Task: estimate the WC result for Co3Ru3MoTi (P4mm).
Answer: electronic DOS in a window of about ±0.2 eV centered on the Fermi energy 1.168 states/eV per atom

Task: estimate the DFT (r2SCAN) result for MnNi2Si (Fm-3m).
Answer: electronic DOS in a window of about ±0.2 eV centered on the Fermi energy 0.518 states/eV per atom, average Fermi velocity 5.165 10⁵ m/s, spin polarisation in the vicinity of the Fermi level -24.76 % and maximum atom-resolved spin moment 3.686 Bohr magnetons

Task: estimate the DFT (r2SCAN) result for Zr3Hf3C4 (P3m1) (fixed Hf3Ti3C4 cell).
Answer: electronic DOS in a window of about ±0.2 eV centered on the Fermi energy 0.180 states/eV per atom

Q: What does RPBE give for titanium(IV) telluride (R3m) (remark: doubtful)?
A: The electronic DOS in a window of about ±0.2 eV centered on the Fermi energy is 0.492 states/eV per atom.